Simulation summary

HSE06 ΔSCF on r2SCAN+rVV10 geometries run on GaN(10-10), with one OH on each top Ga and one H on each top N, surface Ga atom (bonded to 3 N, and to Cl of the adsorbate; 1.7 Å below the adsorbate-free surface's top heavy atom) beside reacted SiMe3Cl (split into C3H10OSi (with OH from the slab, with no bond to the surface) and Cl (on Ga)), coverage 1.01 per nm² (remark: its lab check passed, but had no case like this; its calibration, in a metal, may not carry over; other products may be lower) finished: Ga 2p3/2 BE (vs. E_vac of the adsorbate-free surface, one-point calibration to experiment) = 1122.72 eV
r2SCAN ΔSCF on r2SCAN+rVV10 geometries run on bare W(110) surface, Ga atom (in C2H6Ga; bonded to 2 C, and to 4 W of the surface) of the adsorbed product of the step GaMe3 → GaMe2* + Me*, surface concentration Γ = 0.88 nm⁻² (remark: its lab check passed, but had no case like this; its calibration, in a metal, may not carry over; the product may have lower forms) finished: Ga 2p3/2 binding energy (referenced to the Fermi level, calibrated to one measured line) = 1116.10 eV
PBEsol ΔSCF on r2SCAN+rVV10 geometries run on amorphous InGaZnO4 with 6.9 OH per nm², surface Ga atom (bonded to 3 O, and to N of the adsorbate; 1.4 Å below the adsorbate-free surface's top heavy atom) beside the adsorbed product of the step O-H* + O-Zr(C5H5)(NMe2)2* → (O)2Zr(C5H5)(NMe2)* + HNMe2 (earlier: ZrCp(NMe2)3 binds at O-H and loses NMe2 as HNMe2), coverage 0.86 per nm² (remark: its lab check passed, but had no case like this; one small patch, and a learned potential made the glass; the surface is metastable, as it has a lower form; its calibration, in a metal, may not carry over; the product may have lower forms) finished: Ga 2p3/2 BE (vs. E_vac of the adsorbate-free surface, one-point calibration to experiment) = 1122.45 eV
HSE06 ΔSCF on r2SCAN+rVV10 geometries run on hydroxylated β-Ga2O3(010), with 5.8 terminal OH and 5.8 bridging OH per nm², Ga atom (in C2H6GaO; bonded to O and C, and to 2 O of the surface) of the adsorbed product of the step O-GaEt2* + H2O → O-GaEt(OH)* + C2H6 (earlier: GaEt3 binds at O-H and loses Et as C2H6), coverage 0.73 per nm² (remark: its lab check passed, but had no case like this; its calibration, in a metal, may not carry over; the product may have lower forms) finished: Ga 2p3/2 BE (vs. E_vac of the adsorbate-free surface, one-point calibration to experiment) = 1122.96 eV
PBEsol ΔSCF on r2SCAN+rVV10 geometries run on clean GaAs(110) slab, surface Ga atom (bonded to 3 As, and to Cl of the adsorbate; 0.2 Å below the adsorbate-free surface's top heavy atom) beside reacted Cl2 (split into Cl (on As) and Cl (on Ga)), surface concentration Γ = 0.74 nm⁻² (remark: its lab check passed, but had no case like this; its calibration, in a metal, may not carry over; other products may be lower) finished: Ga 2p3/2 BE (vs. E_vac of the adsorbate-free surface, one-point calibration to experiment) = 1121.79 eV
HSE06 ΔSCF on r2SCAN+rVV10 geometries run on H–Ge(100)(2×1) with one Ge–H bond per dimer atom, Ga atom (in C2H6Ga; bonded to 2 C, and to Ge of the surface) of the adsorbed product of the step Ge-H* + GaMe3 → Ge-GaMe2* + CH4, surface concentration Γ = 0.78 nm⁻² (remark: its lab check passed, but had no case like this; its calibration, in a metal, may not carry over; the product may have lower forms) finished: Ga 2p3/2 BE (vs. E_vac of the adsorbate-free surface, one-point calibration to experiment) = 1121.80 eV
PBEsol ΔSCF on r2SCAN+rVV10 geometries run on clean CoSi2(111) surface with Si–Co–Si trilayer termination, Ga atom (bonded to 3 Cl, and to Co of the surface) of intact adsorbed GaCl3, surface concentration Γ = 0.91 nm⁻² (remark: its lab check passed, but had no case like this; partly dissociated, with a bond stretched by over 18%; its calibration, in a metal, may not carry over; at best metastable, as a reacted form is lower) finished: Ga 2p3/2 binding energy (referenced to the Fermi level, calibrated to one measured line) = 1117.32 eV
r2SCAN ΔSCF on r2SCAN+rVV10 geometries run on clean AlN(10-10) slab, Ga atom (in C4H10Ga; bonded to 2 C, and to 2 N and Al of the surface) of reacted GaEt3 (split into C4H10Ga (on Al and N) and C2H5 (on Al)), surface concentration Γ = 1.08 nm⁻² (remark: its lab check passed, but had no case like this; its calibration, in a metal, may not carry over; other products may be lower) finished: Ga 2p3/2 BE (vs. E_vac of the adsorbate-free surface, one-point calibration to experiment) = 1122.09 eV
HSE06 ΔSCF on r2SCAN+rVV10 geometries run on OH-terminated α-cristobalite SiO2(101) bearing 4.9 single Si–OH groups per square nanometer, Ga atom (in C12H31GaN3; bonded to 3 N, and to O of the surface) of reacted Ga(NEt2)3 (turned into C12H31GaN3 (with H from the slab, on O)), surface concentration Γ = 0.61 nm⁻² (remark: its lab check passed, but had no case like this; its calibration, in a metal, may not carry over; other products may be lower) finished: Ga 2p3/2 BE (vs. E_vac of the adsorbate-free surface, one-point calibration to experiment) = 1123.02 eV